Calculated properties

1. CoIn3 (P42/mnm): r2SCAN+rVV10 calculated density 8.30 g/cm^3, atomisation energy per atom 3.25 eV per atom, electronic density of states at the Fermi level N(E_F) 0.22 per eV per atom